DFT results

We ran RPBE on an As dangling bond (backed by one As, one Ga and one In) near the interface of Al2O3 on As-terminated In0.5Ga0.5As(001) (1.3 Å into the In0.5Ga0.5As from interface 1, the upper As-terminated (001) face of In0.5Ga0.5As against Al2O3, total charge 0, reaction: As-H + H2O → As-OH + H2) (remark: one path at one site in one model; an end point may not be fully relaxed; more than one step, with one saddle converged; not checked against measurements) and found that its transition-state energy relative to the isolated neutral passivated site and gas-phase H2O is 1.79 eV.
We ran HSE06 on a Si dangling bond (backed by three Si, a centre of the Pb family) near the interface of SiO2 on Si(001) (model 2) (1.2 Å into the Si from interface 2, total charge 0, reaction: Si-H + H2O → Si-OH + H2) (remark: one path at one site in one model; a route with other bond changes is lower; not checked against measurements) and found that its transition-state energy relative to the isolated neutral passivated site and gas-phase H2O is 2.44 eV.
We ran HISS on a Si dangling bond back-bonded to three Si atoms near the interface of a Si(001)/SiO2/HfO2 stack (0.6 Å into the Si from interface 4, the lower (001) face of Si against SiO2, total charge 0, reaction: Si-H + H2O → Si-OH + H2) (remark: one path at one site in one model; an end point may not be fully relaxed; more than one step, with one saddle converged; not checked against measurements) and found that its transition-state energy relative to the isolated neutral passivated site and gas-phase H2O is 2.20 eV.